First-principles data

1. polar o-Hf0.5Zr0.5O2 co-doped on the cation sublattice with Ga (6.25%) and P (6.25%), stress-free, one quasi-random Hf14Zr14Ga2P2O64 cell, single domain, axis 1 the long one and 3 along the polarization as counted from fluorite: r2SCAN+rVV10 (remark: functionals disagree widely) clamped-ion piezoelectric constant e33 0.47 C/m², internal-strain part of the piezoelectric stress constant e33 -1.25 C/m²